DFT results

Within r2SCAN meta-GGA, an O atom (bonded to 3 In; 3.14 Å from the defect) at an O vacancy (charge 0; the missing O was bonded to 2 In and 1 Zn; nearest metals In at 1.8 Å, Zn at 2.2 Å, In at 2.5 Å, Ga at 3.3 Å and In at 3.6 Å) in reduced-density amorphous InGaZnO$_{4}$ (ρ = 4.75 g cm⁻³) (remark: not checked against measurements; a learned potential made the glass; includes a lasting rearrangement of the glass; with the core hole its sign may differ) is found to have an initial-state O 1s binding-energy shift (relative to its element's mean in the defect-free film) of 0.27 eV and an initial-state O 1s binding-energy shift (relative to the same atom without the defect) of 0.33 eV.